Calculated properties

| formula | symmetry | case | functional | remark | result |
|---|---|---|---|---|---|
| lithium magnesium vanadium oxide LiMgVO₄ | Cmcm | - | r2SCAN+rVV10 | - | stabilisation energy of the self-trapped hole relative to the delocalised hole 0.45 eV; depth of the hole polaron level 1.61 eV |
| La₂Te₂O₇ | Fd-3m | (100) facet | HSE06, as a correction to r2SCAN+rVV10 | a learned potential puts a cut that couldn't be used 0.17 J/m² lower; the crystal distorts in a learned potential | ionisation potential at the HSE06 level 3.69 eV; electron affinity χ calculated with HSE06 1.30 eV |